Calculated properties

We ran LAK on r2SCAN geometries on an In atom (with a share of the trapped electrons; neighbours O at 2.07, 2.14, 2.20, 2.28 and 2.43 Å; nearest metal In at 2.85 Å; 1.89 Å from the defect) at an O vacancy holding one H (charge -1; as H on metal; the missing O was bonded to 3 In; nearest metals In at 1.9 Å, In at 1.9 Å, In at 2.0 Å, Zn at 2.9 Å and Ga at 3.5 Å) in amorphous InGaZnO4 (cooled at 3 K/ps) (remark: such values missed their lab check, which had only other elements; a learned potential made the glass; metals trap two of the electrons, and in HSE06 such forms are almost never as stable as charge +1; includes a lasting rearrangement of the glass; the sign means little, as η is near 1) and found that its quadrupole coupling C_Q of ¹¹⁵In is -118 MHz and its field-gradient asymmetry η is 0.97.